Calculated properties

MgAl2GeN4 in Pmn2_1; HSE06; calculated minimum direct band gap: 4.88 eV; calculated band gap in the presence of spin-orbit coupling: 4.88 eV
Zr7O11N2 in P1; HSE06; calculated minimum direct band gap: 4.59 eV
CaB2C2 in I4/mcm; HSE06; calculated minimum direct band gap: 1.68 eV
Sb4Te5Se in Cm; HSE06; calculated minimum direct band gap: 0.38 eV
magnesium hafnate in R3c; HSE06; calculated minimum direct band gap: 6.93 eV; calculated band gap in the presence of spin-orbit coupling: 6.89 eV; mass density: 7.32 g/cc; ΔE vs. competing phases: 29 meV atom⁻¹
Ge4TeSe3 in R3m; HSE06; calculated minimum direct band gap: 0.37 eV; calculated band gap in the presence of spin-orbit coupling: 0.23 eV
Rb2Ca6Si4O15 in P2/c; HSE06; calculated minimum direct band gap: 6.67 eV
CsAgCO3 in Ibca; HSE06; calculated minimum direct band gap: 3.98 eV; calculated band gap in the presence of spin-orbit coupling: 3.97 eV
Ba2LaRuO6 in C2/m; r2SCAN; calculated minimum direct band gap: 1.30 eV
K5AuAs2 in P6_3/mmc; HSE06; calculated minimum direct band gap: 1.10 eV; calculated band gap in the presence of spin-orbit coupling: 1.00 eV
LaAgOSe in P4/nmm; HSE06; calculated minimum direct band gap: 2.22 eV
pyrochlore bismuth stannate; HSE06; calculated minimum direct band gap: 4.21 eV
rhombohedral barium titanate in R3m; HSE06; calculated minimum direct band gap: 4.15 eV [lab value: BaTiO3 (P4mm): smallest direct gap = 3.05 eV (298 K, optical absorption)]
calcite-type GaBO3 in R-3c; r2SCAN; calculated minimum direct band gap: 4.95 eV
paraelectric strontium bismuth tantalate in I4/mmm; HSE06; calculated minimum direct band gap: 4.02 eV; calculated band gap in the presence of spin-orbit coupling: 3.05 eV; mass density: 8.94 g/cc; ΔE vs. competing phases: 29 meV atom⁻¹ [lab value: SrBi2Ta2O9 (Cmc21): band gap = 3.94 eV (photoconductivity), density = 8.801 g/cm³ (from XRD lattice parameters)]
dicalcium ferrite in Ima2; HSE06; calculated minimum direct band gap: 3.36 eV; mass density: 4.05 g/cc; ΔE vs. competing phases: -37 meV atom⁻¹ [lab value: Ca2Fe2O5 (srebrodolskite, Pnma): density = 4.03 g/cm³ (calculated from X-ray cell)]
Ba6Hf5S16 in I4/mmm; HSE06; calculated minimum direct band gap: 1.75 eV; calculated band gap in the presence of spin-orbit coupling: 1.32 eV
Ni7O8 in Fm-3m; r2SCAN; calculated minimum direct band gap: 1.11 eV
MgHfN2 in I4_1/amd; r2SCANh; calculated minimum direct band gap: 1.81 eV; mass density: 8.62 g/cc; ΔE vs. competing phases: -169 meV atom⁻¹
Sr2MnHfO6 in I4/m; HSE06; calculated minimum direct band gap: 3.50 eV
HgCdOSe in Pca21; HSE06; calculated minimum direct band gap: 0.34 eV
SrMg3O4 in Pm-3m; HSE06; calculated minimum direct band gap: 3.75 eV
ordered As2Te1.5Se1.5 in Cm; HSE06; calculated minimum direct band gap: 0.72 eV; calculated band gap in the presence of spin-orbit coupling: 0.61 eV [lab value: As2Te1.5Se1.5 (alloy, amorphous): optical gap = 0.94 eV (optical absorption edge)]
ordered MoSe0.5S1.5 in P3m1; HSE06; calculated minimum direct band gap: 1.62 eV
MgGaF5 in C2/c; HSE06; calculated minimum direct band gap: 8.13 eV
B-phase vanadium dioxide; r2SCANh; calculated minimum direct band gap: 0.86 eV; mass density: 4.08 g/cc; ΔE vs. competing phases: 7 meV atom⁻¹ [lab value: density = 4.05 g/cm³ (VO2(B))]
TlZn3GaO6 in R3m; HSE06; calculated minimum direct band gap: 2.03 eV
Ba3Bi2MgO9 in P6_3/mmc; HSE06; calculated minimum direct band gap: 2.97 eV
Sr2AuSb in Fm-3m; HSE06; calculated minimum direct band gap: 0.97 eV; calculated band gap in the presence of spin-orbit coupling: 0.73 eV
Ba2InSbO6 in Fm-3m; HSE06; calculated minimum direct band gap: 2.62 eV
Hf2SnO6 in C2/m; r2SCAN+U; calculated minimum direct band gap: 3.69 eV
Hg2As3Br in C2/c; HSE06; calculated minimum direct band gap: 1.80 eV; calculated band gap in the presence of spin-orbit coupling: 1.45 eV